First-principles data

Within hybrid DFT (HSE06), an ultrathin sheet of monoclinic ordered WSe₀.₅Te₁.₅ in Cm (2-layer) (remark: doubtful) is found to have an E_vac − E_VBM of 4.68 eV.

CrPdAgAu in Pmmm was studied in DFT (r2SCAN), where its K0 equals 133 GPa.

Within SOGGA, neutral Sc on the Ga site (ScGa) in hexagonal Ga₂Cu₄ZrSc in P6̄m2 (simulation box of 32 atoms) is found to have a DOS near EF (about ±0.4 eV) of 0.483 states/eV per atom.

Within hybrid DFT (HSE06), a neutral vacancy on the O sublattice (VO) in orthorhombic CuSc₃O in Cmcm (30-atom supercell, referenced to the pure elements) (remark: doubtful: it includes the strain energy of another functional's geometry) is found to have a ΔEf of 6.42 eV.

A neutral Sn vacancy (site 1 of 6) in Sn6Ge9Si in Cm (32-atom cell, from the pure elements) was studied in hybrid DFT (HSE06) (remark: doubtful: it includes the strain energy of another functional's geometry), where its ΔEf equals 1.60 eV.

rhombohedral SnFe₃Ge in R3̄m was studied in DFT (r2SCAN) (remark: doubtful), where its elastic stiffness c44 equals 32.79 GPa, its Poisson's ratio from the Hill-averaged bulk and shear moduli equals 0.288, its aggregate compressional wave velocity VP equals 4.659 km/s, its isotropic aggregate VS equals 2.542 km/s and its elastic-constant Debye temperature TD equals 340.2 K.

Within DFT (r2SCAN), the (100) surface of BaRuIrAs2 in I-4m2 (6.1 Å film) is found to have a mean nearest-neighbour distance of 2.593 Å, a slab thickness between the outermost nuclei of 4.558 Å and a separation of the closest pair of atoms of 2.356 Å.

Bi replacing Ti (BiTi) in rhombohedral TiMnSc₂O₆ in R3 (substituted fraction x = 1/4) was studied in TASK, where its total spin magnetic moment of the cell equals 19 μB and its largest local magnetic moment (spin contribution) equals 4.548 μB.

Within DFT (LDA), the (001) surface of Fe2IrRh6 in C2/m (12.9 Å film) is found to have a magnetic moment of 0.67 μB/atom.

Within hybrid DFT (HSE06), the (112̄0) surface of rhombohedral Bi₂CdK₄ in R3̄m (d_slab = 12.2 Å) is found to have a γ_surf of 0.23 J/m^2.

Within DFT-PBEsol, Al replacing Si (AlSi) (site 4 of 9) in monoclinic ordered Ge₂.₅Si₄.₅C in Pm (substituted fraction x = 1/18) is found to have a ΔE_sub of 0.81 eV.

Within DFT (r2SCAN), a (001) film of NiBiSe (about 9 Å thick, with Sb for the outermost Bi) is found to have a work function φ of 4.62 eV.